(11-20)-oriented KCrO<sub>2</sub> surface (P6<sub>3</sub>/mmc, #194), 7.6 Å thick film / HSE06 hybrid DFT (remark: not the ground state) / surface energy 1.08 J/m²
(100)-oriented Ca<sub>3</sub>N<sub>2</sub> surface (C2/m, #12), 12.1 Å thick film / DFT (PBEsol) / surface energy 0.88 J/m²
(110)-oriented V<sub>3</sub>GaC surface (Cmcm, #63), 11.3 Å thick film / HSE12 (remark: doubtful: it includes the strain energy of another functional's geometry) / surface energy 3.01 J/m²
(100)-oriented ordered Ga<sub>0.5</sub>Al<sub>0.5</sub>As surface (Imm2, #44), 3.7 Å thick film / PET-OMAD-S (machine-learned potential) / surface energy 0.27 J/m²
(010)-oriented ordered Sc<sub>0.4</sub>In<sub>0.4</sub>Ga<sub>0.2</sub>N surface (Immm, #71), 6.8 Å thick film / DFT (PBEsol) / surface energy 0.99 J/m²
(11-20)-oriented ZrAgAl surface (P-6m2, #187), 4.5 Å thick film / r²SCAN+rVV10+SOC (remark: doubtful: it includes the strain energy of another functional's geometry) / surface energy 1.80 J/m²
(001)-oriented MoSi<sub>2</sub> surface (Pnma, #62), 8.4 Å thick film / r2SCAN meta-GGA / surface energy 2.76 J/m²
(10-10)-oriented FeCoSi surface (P-62m, #189), 10.1 Å thick film / HSE06 hybrid DFT (remark: doubtful: it includes the strain energy of another functional's geometry) / surface energy 2.41 J/m²
(010)-oriented ordered NbAs<sub>0.5</sub>P<sub>0.5</sub> surface (Imm2, #44), 5.1 Å thick film / r2SCAN meta-GGA / surface energy 2.49 J/m²
(100)-oriented V<sub>5</sub>Al<sub>3</sub> surface (I-4m2, #119), 9.2 Å thick film / DFT (PBEsol) / surface energy 2.42 J/m²
La5P4Sb (C2/m), (100) surface, 12.4 Å film / r²SCAN+SOC (remark: doubtful: it includes the strain energy of another functional's geometry) / surface energy 1.42 J/m²
FeTeO3F (P21/c), (001) surface, 6.2 Å film / PET-OMat-S (machine-learned potential) (remark: not the ground state) / surface energy 0.89 J/m²
(101)-oriented Ti<sub>4</sub>FeZn surface (P4/mmm, #123), 11.3 Å thick film / MACE-MPA-0 (machine-learned potential) / surface energy 2.04 J/m²
(101)-oriented RhPdBi<sub>4</sub> surface (P4/mmm, #123), 7.7 Å thick film / HSE12s (remark: doubtful: it includes the strain energy of another functional's geometry) / surface energy 0.54 J/m²
(10-10)-oriented YAgSn surface (P6<sub>3</sub>mc, #186), 8.1 Å thick film / r2SCAN meta-GGA / surface energy 1.34 J/m²
ErCu2Si2 (I4/mmm), (100) surface, 7.8 Å film / PET-OMat-S (machine-learned potential) / surface energy 1.58 J/m²
TiW4 (I4/m), (110) surface, 19.9 Å film / PET-MAD-S 1.6 (machine-learned potential) / surface energy 4.06 J/m²
(010)-oriented Ta<sub>2</sub>SnO<sub>6</sub> surface (C2/m, #12), 3.8 Å thick film / DFT (PBEsol) / surface energy 0.58 J/m²
(100)-oriented Cd<sub>2</sub>OSe surface (Cmc2<sub>1</sub>, #36), 7.5 Å thick film / r²SCAN+D3(BJ)-ATM (remark: doubtful: it includes the strain energy of another functional's geometry) / surface energy 0.49 J/m²
ScV4Ru5 (P4/mmm), (110) surface, 6.4 Å film / DFT (PBEsol) / surface energy 2.50 J/m²
(100)-oriented AuCu<sub>2</sub>Zn surface (I-4m2, #119), 5.6 Å thick film / HSE06 hybrid DFT (remark: doubtful: it includes the strain energy of another functional's geometry) / surface energy 1.21 J/m²
(10-10)-oriented AuBi<sub>2</sub>Sb surface (R-3m, #166), 11.2 Å thick film / DFT-LDA (remark: doubtful: it includes the strain energy of another functional's geometry) / surface energy 0.75 J/m²
LiNbO2 (R3m), (11-20) surface, 10.1 Å film / MACE-MPA-0 (machine-learned potential) / surface energy 1.48 J/m²
Ru3RhAl4 (P4/mmm), (110) surface, 8.4 Å film / r2SCAN meta-GGA / surface energy 2.42 J/m²
(100)-oriented ScBiO<sub>3</sub> surface (Pnma, #62), 5.8 Å thick film / r²SCAN+D3(BJ) / surface energy 1.09 J/m²
SrCaAg (C2/m), (110) surface, 4.0 Å film / DFT (PBEsol) / surface energy 0.68 J/m²
Ca2MgO3 (Immm), (100) surface, 9.7 Å film / r2SCAN meta-GGA / surface energy 1.77 J/m²
BaNiRuGe2 (I-4m2), (100) surface, 8.1 Å film / DFT (PBEsol) / surface energy 1.14 J/m²
(010)-oriented Ni<sub>3</sub>AgSn<sub>2</sub>Sb surface (Cm, #8), 8.2 Å thick film / r2SCAN meta-GGA / surface energy 0.99 J/m²
(100)-oriented CoPtCu<sub>2</sub> surface (I-4m2, #119), 3.7 Å thick film / MACE-MPA-0 (machine-learned potential) / surface energy 1.59 J/m²
(111)-oriented Fe<sub>3</sub>Sn surface (Pm-3m, #221), 6.5 Å thick film / r2SCAN meta-GGA / surface energy 1.36 J/m²
(001)-oriented Pd<sub>7</sub>Cu<sub>4</sub>In surface (P-1, #2), 19.8 Å thick film / DFT (PBEsol) / surface energy 1.66 J/m²